Q: What does HSE06 give for F_O (next to 1 Fe and 1 Mn) in Sr3MnFeO7 in I4mm (1 out of 28) (remark: doubtful: the cell isn't fully relaxed)?
A: The substitution energy E_sub is -3.30 eV.

Q: What does HSE06 give for a (100) slab of Au2Ag3 (ca. 10 Å thick, outermost silver exchanged for copper)?
A: The computed band gap is 0.00 eV.

Task: estimate the HSE06 result for a neutral Sr vacancy (site 2 of 3) in Sr9CaSi6 in C2/m (32-atom cell, from the pure elements) (remark: doubtful: it includes the strain energy of another functional's geometry).
Answer: defect formation energy 2.29 eV

Q: What does r2SCAN give for a neutral He interstitial in K3CaHP2O8 in C2/m (30-atom cell, from the pure elements)?
A: The defect formation energy is 0.34 eV.

Q: What does HSE06 give for the (100) facet of InSnBi in I4mm (5.4-Å-thick slab)?
A: The computed band gap is 0.00 eV.

Task: estimate the r2SCAN result for Ga_P^{0} (site 2 of 2) in InGa5P2As4 in Pmm2 (24-atom supercell, referenced to the pure elements).
Answer: defect formation energy 2.47 eV

Task: estimate the r2SCAN result for In2Ga4BP7 in Cm.
Answer: lattice parameter a 27.54 Å, lattice parameter b 3.836 Å and unit-cell edge length c 5.489 Å

Q: What does r2SCAN+SOC give for LaAg5 in F-43m?
A: The DOS within ~0.4 eV of E_F is 0.486 states/eV per atom.

Task: estimate the DD-r2SCANH result for Bi_Sn in Cu2ZnSnS4 in I-4 (1 out of 5).
Answer: computed widest DOS gap near the Fermi level E_F 0.818 eV, computed HOMO-LUMO gap 0.018 eV, total spin moment m_s of the cell 1 μ_B and largest local spin magnetic moment μ_spin 0.115 μ_B

Task: estimate the r2SCAN result for Ba4Sr3CaTe8 in R-3m.
Answer: direction-averaged hole mass m_h (harmonic mean) 0.443 m_0 and energy relative to the composition-weighted average of BaSrTe2 and BaCaTe2 in their R-3m forms 3.656 meV/atom

Q: What does PBEsol+D3(BJ) give for the (100) facet of AlSiP3 in Pnma (11.7-Å-thick slab) (remark: doubtful: it includes the strain energy of another functional's geometry)?
A: The surface energy is 1.27 J/m2.

Q: What does r2SCAN+D3(BJ)-ATM give for Bi substituting for Nb in fergusonite LuNbO4 in C2/c (1 in 4)?
A: The substitution energy E_sub is 7.52 eV.

Q: What does PBEsol give for the (311) facet of AuIn2 in Fm-3m (7.9-Å-thick slab)?
A: The surface energy is 0.86 J/m2.

Task: estimate the MS1 result for the (100) facet of Sc2Si3 in Fdd2 (6.7-Å-thick slab) (remark: doubtful: it includes the strain energy of another functional's geometry).
Answer: surface energy 1.03 J/m2

Q: What does PBEsol give for H_O (next to 1 Ge) in Bi2Ge3O9 in P63/m (1 out of 18)?
A: The computed widest DOS gap near the Fermi level E_F is 2.330 eV and the computed HOMO-LUMO gap is 0.176 eV.

Task: estimate the PBEsol result for the (111) surface of Ra2Sn in Fm-3m (9.8 Å film) (remark: doubtful).
Answer: DOS within ~0.2 eV of E_F 0.667 states/eV per atom